Calculated properties

1. YB4(101) [P4/mbm, no. 127], film thickness 3.5 Å: HSE12s (remark: doubtful: it includes the strain energy of another functional's geometry) E_surf 2.5 J m-2
2. PtNiCu6 [C2/m], (010) surface, 7.3 Å film: SOGGA (remark: doubtful: it includes the strain energy of another functional's geometry) E_surf 2.1 J m-2
3. CsAuSe3(100) [C2/c, no. 15], film thickness 9.1 Å: HSE06 E_surf 0.1 J m-2
4. Ca2FeN2(001) [C2/m, no. 12], film thickness 5.6 Å: HSE06 (remark: not the ground state; doubtful: it includes the strain energy of another functional's geometry) E_surf 1.2 J m-2
5. CaAuAs(11-20) [P-6m2, no. 187], film thickness 15.2 Å: PBEsol E_surf 0.9 J m-2
6. Co4CuSe8(001) [F-43m, no. 216], film thickness 14.6 Å: r2SCAN E_surf 0.4 J m-2
7. Mg3Y3RhPd2 [P-62m], (10-10) surface, 12.6 Å film: SevenNet-l3i5 (machine-learned potential) E_surf 0.8 J m-2
8. Mg5In(100) [Amm2, no. 38], film thickness 4.8 Å: TM (remark: doubtful: it includes the strain energy of another functional's geometry) E_surf 0.9 J m-2
9. YScFe2CGe2 [Cm], (010) surface, 3.9 Å film: HSE06 (remark: doubtful: it includes the strain energy of another functional's geometry) E_surf 2.0 J m-2
10. NaBGeO4 [I-4], (100) surface, 4.8 Å film: LAK (remark: doubtful: it includes the strain energy of another functional's geometry) E_surf 0.6 J m-2
11. KTlSe3(110) [Cmc21, no. 36], film thickness 18.0 Å: r2SCAN+SOC (remark: doubtful: it includes the strain energy of another functional's geometry) E_surf 0.2 J m-2
12. Zr5Ru(100) [C2/m, no. 12], film thickness 20.5 Å: r2SCAN+SOC (remark: doubtful: it includes the strain energy of another functional's geometry) E_surf 1.6 J m-2
13. Y2ScGe2(101) [P4/mbm, no. 127], film thickness 9.1 Å: r2SCAN+D3(BJ) E_surf 1.8 J m-2
14. LiCdInSe3(010) [Cm, no. 8], film thickness 4.2 Å: vdW-DF-C09 (remark: doubtful: it includes the strain energy of another functional's geometry) E_surf 0.5 J m-2
15. Hf2Zn3(001) [Cmcm, no. 63], film thickness 6.3 Å: PBEsol E_surf 1.8 J m-2
16. WCr3(110) [Fm-3m, no. 225], film thickness 8.2 Å: HSE06 (remark: doubtful: it includes the strain energy of another functional's geometry) E_surf 3.8 J m-2